Q: What does rVV10 give for C$_{7}$H$_{5}$I$_{2}$NO$_{2}$ (P$\bar{1}$)?
A: The volume is 13 Å³/atom.

Task: estimate the PET-OMat-S (machine-learned potential) result for MoFe2Ge (Ama2) (remark: without LO-TO splitting).
Answer: top optical phonon 314 cm-1

Task: estimate the LDA result for MgRhCo2C (P4/mmm) (remark: doubtful: it includes the strain energy of another functional's geometry).
Answer: energy of formation -0.2 eV/atom

Task: estimate the PBEsol result for VFe$_{2}$Ni$_{5}$ (I4/mmm) (remark: doubtful; without LO-TO splitting).
Answer: top optical phonon 307 cm-1

Task: estimate the MACE-MPA-0 (machine-learned potential) result for TiNi$_{6}$As (P4/mmm).
Answer: volume 12 Å³/atom

In the lab, Co2FeGe (Fm-3m) shows a saturation moment per atom of 1.48 μB (Heusler).
Q: What does PBEsol give for Heusler Co$_{2}$FeGe?
A: The net moment is 1.3 μB/atom.

Task: estimate the HSE06 result for Al6NP4As (P3m1) (at 8 GPa).
Answer: theoretical smallest direct gap 1.083 eV and median energy of the optical transitions 6.221 eV

Task: estimate the N12 result for PuCo$_{3}$ (R$\bar{3}$m).
Answer: net moment 0.3 μB/atom

Task: estimate the r2SCAN result for B1 Br4 Na1 (Cmcm, orthorhombic).
Answer: energy of formation -1.1 eV/atom

Task: estimate the PBEsol result for Ta$_{2}$NbC$_{3}$ (Cmcm).
Answer: energy of formation -0.7 eV/atom

Q: What does PET-OMAD-S (machine-learned potential) give for Rh$_{2}$ZnPdBi$_{8}$ (Pmmm)?
A: The energy relative to the I4/mmm order is 2.105 meV/atom.

As measured, UCo2 (Fd-3m) has a band gap of 0 eV (a metal, no gap).
Task: estimate the optB86b-vdW result for UCo2 (Fd-3m).
Answer: theoretical band gap 0.0 eV

Task: estimate the PBEsol result for CsRbCdNiF$_{6}$ (F$\bar{4}$3m) ((111)-layered antiferromagnetic order).
Answer: net moment 0.0 μB/atom

Q: What does MVS give for CuCdAlTe3 (Cm) (remark: doubtful)?
A: The hole mass (harmonic mean over directions) is 0.403 m_e.

Q: What does TASK give for cadmium carbodiimide (P6$_{3}$/mmc) (remark: doubtful)?
A: The hole mass (harmonic mean over directions) is 0.759 m_e.

Q: What does PET-OMat-S (machine-learned potential) give for Sc$_{2}$Cu$_{11}$AuIn$_{2}$ (I4/mmm) (remark: without LO-TO splitting)?
A: The top optical phonon is 245 cm-1.